Simulation summary

BaAu<sub>2</sub>HfTe<sub>4</sub> in I222 was studied in DFT-r2SCAN, where its CBM effective mass equals 0.68 m_0.

Within DFT-HSE06, Ca<sub>2</sub>BiNbO<sub>6</sub> in C2/m is found to have a CBM effective mass of 0.47 m_0.

NbCl<sub>5</sub> (niobium(V) chloride) in P6<sub>3</sub>/mmc was studied in DFT (LDA), where its CBM effective mass equals 2.22 m_0.

LiAgAlInS<sub>4</sub> in I-4 (+2.25% shear strain between [001] and [100]) was studied in DFT-HSE06, where its CBM effective mass equals 0.29 m_0.

Within DFT-r2SCAN, Sc<sub>6</sub>WO<sub>12</sub> in R-3 (remark: doubtful) is found to have a CBM effective mass of 4.66 m_0.

Within DFT (LDA), PbBi2S4 in R-3m is found to have a CBM effective mass of 0.16 m_0.

Within DFT-r2SCAN, CaMgMo<sub>2</sub>N<sub>6</sub> in P1 (-1% biaxial strain in the (010) plane) is found to have a CBM effective mass of 0.84 m_0.

Within DFT-PBEsol, Sr<sub>2</sub>GeO<sub>2</sub>Te<sub>2</sub> in C2/m (remark: doubtful) is found to have a CBM effective mass of 1.45 m_0.

Within rev-vdW-DF2, SiSe<sub>2</sub> (silicon(IV) selenide) in Ibam (+1.5% uniaxial strain along [100], other dimensions held) (remark: doubtful: it relaxed to a cell whose proportions differ from the given one's by over 8%) is found to have a CBM effective mass of 0.60 m_0.

Within rVV10, C6N6O3 in P21 (+1.5% biaxial strain in the (001) plane) (remark: doubtful: the cell may not be fully relaxed) is found to have a CBM effective mass of 2.57 m_0.

Cs2K2CdAsP in R-3m (R-3m order with 100% unlike pairs) was studied in DFT-r2SCAN, where its CBM effective mass equals 0.30 m_0.

Within DFT-PBEsol, fergusonite lutetium orthoniobate in C2/c (remark: doubtful) is found to have a CBM effective mass of 1.54 m_0.